Compound, Symmetry, Method, Atomic volume [Å³ per atom]
LiSbTeO6, P-31c, DFT (r2SCAN), 12.2